DFT results

r2SCAN meta-GGA predicts that Ta3WTi2C6 (space group P-1, triclinic) has an electronic density of states near the Fermi level (within about 0.4 eV) of 0.324 states/eV per atom.
r2SCAN meta-GGA gives a neutral Ti interstitial in Ti7Co3 (space group P63mc) (40-atom cell, Ti-rich) a formation enthalpy of 1.3 eV.
vdW-DF-cx predicts that Bi substituting for Ti in Ti2NAs (space group P63/mmc) (1 in 16) (remark: doubtful: it includes the strain energy of another functional's geometry) has a substitution energy of 7.0 eV.
DFT-LDA gives Au on the Cu site in CuC4NH3I (space group P-1, triclinic) (1 in 4) (remark: doubtful: it includes the strain energy of another functional's geometry) a substitution energy of 0.9 eV.
DFT (PBEsol) predicts that LiCuHPS4 (space group P1, triclinic) has a density ρ of 2.780 g/cm^3, a mean nearest-neighbour distance of 1.941 Å, a lattice parameter along the a axis of 4.917 Å, a length of lattice vector b of 5.115 Å, a c of 6.483 Å and a mean nearest-neighbour (NN) distance of copper for a coordination number of 4 of 2.281 Å.
r2SCAN meta-GGA predicts that the (11-20) surface of PdNi (space group P3m1, trigonal) (5.3 Å film) has a magnetization M of 0.6 μB/atom.
r2SCAN meta-GGA predicts that YMn2Al2C (space group P4/mmm) has a lattice parameter along the a axis of 3.889 Å and a c of 5.678 Å.
HSE06 hybrid DFT gives Mg3ZnHgSTe4 (space group Cm, monoclinic) a ΔH_f of -0.8 eV/atom.
v2-sregTM gives LiCN (space group Pnma) (remark: doubtful) an orientationally averaged effective hole mass (harmonic average) of 5.909 m_0.
HSE06 hybrid DFT predicts that a (110) film of TaAuAg (about 8 Å thick, with Cd for the outermost Ag) has an electronic density of states near the Fermi level (within about 0.2 eV) of 0.387 states/eV per atom.
DFT (PBEsol) gives a neutral Ni vacancy in orthorhombic MnNiGe (space group Pnma) (24-atom cell) an electronic density of states near the Fermi level (within about 0.4 eV) of 0.545 states/eV per atom, a spin polarization ratio near the Fermi energy of -40.36 %, a net magnetic moment of the simulation cell (spin only) of 22.79 Bohr magnetons and a highest spin magnetic moment among all atomic sites of 3.147 Bohr magnetons.
r2SCAN meta-GGA predicts that a thin (0001)-oriented layer of CrCo3 (about 8 Å thick, with Fe for the outermost Co) (remark: doubtful: the cells may be in different spin or electronic states, so their differences needn't come from the stated change) has an electronic density of states near the Fermi level (within about 0.2 eV) of 0.599 states/eV per atom, a spin polarization ratio near the Fermi energy of -66.30 % and a highest spin magnetic moment among all atomic sites of 3.141 Bohr magnetons.